DFT results

At the PBE level, MgCdHgZnTe4 in I-4 shows an energy of mixing from MgCd2ZnTe4 and MgHg2ZnTe4 in the I-4 structure of 0.167 meV/atom.